Crystal	Case	Method	Remark	Result
a free-standing (011) film of 10 cation layers cut from polar orthorhombic (Pca21) Hf0.5Zr0.5O2	polar axis c, Hf and Zr in alternate planes, bare	r2SCAN+rVV10	not checked against measurements; it may have no barrier to the lower form; only metastable	vacuum level at the polarization's positive face minus that at its negative face -2.46 eV
a single Rh adatom at a B step (with a triangular microfacet) of Rh(111)	-	GGA-PBEsol	the same calculation in r2SCAN+rVV10 missed its lab check on barriers	hopping barrier on the upper terrace 0.198 eV; hopping barrier along the step's foot 0.649 eV; barrier for descending the step by a hop, from its upper edge 0.594 eV; Ehrlich-Schwoebel barrier by a hop (descent saddle less terrace saddle) 0.411 eV; barrier for descending the step by exchange, from its upper edge 0.299 eV; Ehrlich-Schwoebel barrier by exchange (descent saddle less terrace saddle) 0.116 eV